Calculated properties

crystal; system; theory; remark; result
OH-terminated α-Al₂O₃(0001) with a bridging-OH coverage of 15.3 per nm²; "reaction O-AlMe2* → O-Al(CH2)* + CH4 (hydrogen transfer between ligands; following O-H* + AlMe3 → O-AlMe2* + CH4; the grafted Al is bonded to one O and one OH of the surface), 1.37 nm² simulation cell"; r2SCAN+rVV10; -; "Bader charge on the reacting Al atom in the transition state 2.47 e; Bader charge on the reacting H atom in the transition state 0.20 e"
amorphous SiO₂ film surface with an areal OH density of 4.1/nm²; reaction O-H* + Al(iBu)3 → O-Al(iBu)2* + isobutane (Al(iBu)3 = triisobutylaluminium), 1.45 nm² periodic slab model; r2SCAN+rVV10; "one patch of a glass that a learned potential made; the reference surface relaxed to a lower form; the slab has a lower form"; "Bader charge on the reacting Al atom in the transition state 2.41 e; Bader charge on the reacting C atom in the transition state -0.66 e"